Simulation summary

1. P6/mmm YSi2(10-10)/I4mm BaSrTi2O6(110) [perovskite (100)]: r2SCAN+rVV10 (remark: this method failed a lab check: work of separation) separation work 1.56 J m-2
2. I4/mmm WSi2(101)/P2_1/c Ba2TiO4(010): r2SCAN+rVV10 (remark: this method failed a lab check: work of separation) separation work 0.95 J m-2
3. Fm-3m ZrN(100)/R-3c Ga2O3(01-12): r2SCAN+rVV10 (remark: this method failed a lab check: work of separation) separation work 1.57 J m-2
4. Pd(111) coating on Mo2C(110): r2SCAN+rVV10 ideal work of separation (W_sep) 4.18 J m-2, work of adhesion (capped at twice the metal surface energy) 3.78 J m-2, contact angle θ 0 °, interfacial distance 1.79 Å
5. P63/mmc Lu(10-10) on P213 ZrOS(100): r2SCAN+rVV10 (remark: this method failed a lab check: work of separation) separation work 3.12 J m-2
6. Al(111) coating on TaN-terminated Ta2N(11−21): r2SCAN+rVV10 interfacial distance 2.22 Å
7. crystalline TaTiC2 on amorphous HfO2: r2SCAN meta-GGA (remark: a learned potential made the glass) work function of the separated electrode 3.504 eV, unrelaxed work of adhesion 1.788 J m-2
8. Fm-3m CsF(100) on I41/amd LuPO4(110): r2SCAN+rVV10 with HSE06 band edges VBM of CsF relative to LuPO4 -0.42 eV, CBM of CsF relative to LuPO4 -1.36 eV